Computed values

- boron iodide (space group P63/m): r²SCAN+rVV10 shifted to the HSE06 gap refractive index n (λ → ∞) 2.03, clamped-ion dielectric permittivity ε(∞) 4.12, refractive index at a wavelength of 589 nm 2.11, Δn(λ → ∞) 0.344, optical anisotropy Δn (589 nm) 0.406, Abbe coefficient 16 [measured: refractive index 2.32]
- Hf2Pd2Zn3 intermetallic (space group C2/m): r2SCAN Hf-site Vzz -6.40 ×10²¹ V/m², EFG asymmetry parameter η at the Hf site 0.01, magnitude of the Hf quadrupole coupling constant 522 MHz, highest zero-field quadrupole resonance frequency of the Hf nuclei 112 MHz, Pd-site Vzz -4.58 ×10²¹ V/m², EFG asymmetry parameter η at the Pd site 0.84